| crystal | system | functional | remark | change in adsorption energy relative to the clean surface (positive = weaker binding) [eV] |
|---|---|---|---|---|
| Rh(Me-amd)(CO)2 adsorbed on Rh(111) precovered with 23.5 B per nm² | 1.57 nm² cell, Me-amd: N,N'-dimethylacetamidinate | RPBE//rev-vdW-DF2 | the same calculation in rev-vdW-DF2 missed its lab check on clean surfaces; the surface itself rearranges; an adsorbed state may be short-lived; a ligand is bound by another atom than usual; the layer has a lower arrangement that the search missed; the search may have missed a lower arrangement of the layer | 1.05 |
| CH₃ on dmap-covered Al-terminated θ-CuAl₂(001) (2.2 dmap per nm²) | 1.83 nm² cell, dmap: 1-dimethylamino-2-propoxide | rev-vdW-DF2 | this method missed its lab check on clean surfaces; the surface itself rearranges; the clean surface's cell may differ in width | 0.09 |
| SiH₂I₂ on Si-terminated tetragonal WSi₂(112) with 12.9 preadsorbed O atoms per nm² | in-plane cell area 1.24 nm² | rev-vdW-DF2 | this method missed its lab check on clean surfaces; the surface itself rearranges; it may split as it lands; may include a further rebuilding of the surface; it binds differently on the clean surface | -0.17 |
| Ru(tmm)(CO)3 adsorbed on Al-terminated RuAl(100) precovered with 14.9 Al per nm² | 1.61 nm² cell, tmm: trimethylenemethane | r2SCAN+rVV10//rev-vdW-DF2 | the same calculation in rev-vdW-DF2 missed its lab check on clean surfaces; the surface itself rearranges; an adsorbed state may be short-lived; the layer is metastable; it binds differently on the clean surface | -1.19 |
| N₂H₄ on (CH₃)₃CN/Mo(321) at a precoverage of 3.0 (CH₃)₃CN/nm² | in-plane cell area 1.67 nm² | RPBE//rev-vdW-DF2 | the same calculation in rev-vdW-DF2 missed its lab check on clean surfaces; the layer has a lower arrangement that the search missed; the search may have missed a lower arrangement of the layer; the clean surface's cell may differ in width | 0.65 |
| atomic I adsorbed on Ir(111) precovered with 1.9 hfac per nm² | 1.61 nm² cell, hfac: hexafluoroacetylacetonate | RPBE//rev-vdW-DF2 | the same calculation in rev-vdW-DF2 missed its lab check on clean surfaces; the clean surface's cell may differ in width | 0.32 |
| CH₃CH(CH₃)OH on Ru(0001) with 2.9 TMM nm⁻² preadsorbed | 1.02 nm² cell, tmm: trimethylenemethane | optB88-vdW//rev-vdW-DF2 | the same calculation in rev-vdW-DF2 missed its lab check on clean surfaces; it binds differently on the clean surface | 0.51 |
| MoO₂Br adsorbed on O-precovered (11.8 nm⁻²) Si-terminated Mo₃Si(110) | in-plane cell area 1.35 nm² | r2SCAN+rVV10//rev-vdW-DF2 | the same calculation in rev-vdW-DF2 missed its lab check on clean surfaces; the surface itself rearranges; the layer rearranges into a higher form than its reference, and a lower one may exist; the layer has a lower arrangement that the search missed; the clean surface was searched harder than the layer | 0.12 |
| Co(iPr-dad)2 adsorbed on Co/Si-terminated CoSi(100) precovered with 3.8 I per nm² | 1.56 nm² cell, iPr-dad: 1,4-diisopropyl-1,4-diazabutadiene | r2SCAN+rVV10//rev-vdW-DF2 | the same calculation in rev-vdW-DF2 missed its lab check on clean surfaces; the energy of spin polarization is rev-vdW-DF2's; the search may have missed a lower arrangement of the layer; the slab's lower magnetic state isn't used; it binds differently on the clean surface | -0.12 |
| SiH₃ on Si-terminated CoSi₂(111) with 1.3 iPr-amd nm⁻² preadsorbed | 1.49 nm² cell, iPr-amd: N,N'-diisopropylacetamidinate | optB88-vdW//rev-vdW-DF2 | the same calculation in rev-vdW-DF2 missed its lab check on clean surfaces; the clean surface's cell may differ in width | 0.18 |
| Al(CH3)2Cl adsorbed on Al/Sc-terminated Al3Sc(111) precovered with 2.5 (MeCp) per nm² | 2.03 nm² cell | optB88-vdW//rev-vdW-DF2 | the same calculation in rev-vdW-DF2 missed its lab check on clean surfaces; the surface itself rearranges; the layer rearranges into a higher form than its reference, and a lower one may exist; an adsorbed state may be short-lived; may include a further rebuilding of the surface; the clean surface's cell may differ in width | 0.48 |
| SiH₃Cl on NiSi(111) (Ni/Si termination) precovered by N,N′-diisopropylacetamidinate at 1.3 per nm² | 1.54 nm² cell, iPr-amd: N,N'-diisopropylacetamidinate | optB88-vdW//rev-vdW-DF2 | the same calculation in rev-vdW-DF2 missed its lab check on clean surfaces; an adsorbed state may be short-lived; the clean surface's cell may differ in width | -0.18 |
| SiH₃CH₃ adsorbed on an IrSi(011) slab (axes b < a < c), Si-terminated and precovered with 7.6 Si per nm² | in-plane cell area 1.57 nm² | RPBE//rev-vdW-DF2 | the same calculation in rev-vdW-DF2 missed its lab check on clean surfaces; it may split as it lands | 0.06 |
| TaF5 adsorbed on Si-terminated TaSi2(10-12) precovered with 13.8 H per nm² | 1.53 nm² cell | optB88-vdW//rev-vdW-DF2 | the same calculation in rev-vdW-DF2 missed its lab check on clean surfaces; it binds differently on the clean surface | 0.13 |
| atomic Co adsorbed on Al/Co-terminated CoAl(110) precovered with 4.4 AlCl per nm² | in-plane cell area 0.91 nm² | optB88-vdW//rev-vdW-DF2 | the same calculation in rev-vdW-DF2 missed its lab check on clean surfaces; the program warned about an electronic state | -0.42 |
| Si₂H₆ on Ru/Si-terminated CsCl-type RuSi(110) precovered with 14.4 Si atoms per square nanometre | in-plane cell area 0.97 nm² | rev-vdW-DF2 | this method missed its lab check on clean surfaces; an adsorbate has partly split; it may split as it lands; it binds differently on the clean surface | 2.47 |
| atomic H adsorbed on Si-terminated tetragonal MoSi2(112) precovered with 2.4 (CH3)3CN per nm² | 1.65 nm² cell | RPBE//rev-vdW-DF2 | the same calculation in rev-vdW-DF2 missed its lab check on clean surfaces; the clean surface's cell may differ in width | -0.02 |
| Al(CH₃)₂Cl adsorbed on the mixed aluminum/iridium-terminated (110) face of IrAl already covered with 7.8 CH₃ species per square nanometer | in-plane cell area 1.02 nm² | rev-vdW-DF2 | this method missed its lab check on clean surfaces; it binds differently on the clean surface | 1.34 |
| Pt(CH3)3Cp adsorbed on Si-terminated PtSi(011) (axes b < a < c) precovered with 5.7 Cl per nm² | in-plane cell area 1.58 nm² | optB88-vdW//rev-vdW-DF2 | the same calculation in rev-vdW-DF2 missed its lab check on clean surfaces; it binds differently on the clean surface | 0.31 |
| Ti(C₆H₆)₂* on Si-terminated C54-TiSi₂(111) precovered by I* at 5.5 nm⁻² | in-plane cell area 1.82 nm² | RPBE//rev-vdW-DF2 | the same calculation in rev-vdW-DF2 missed its lab check on clean surfaces; it binds differently on the clean surface | -0.03 |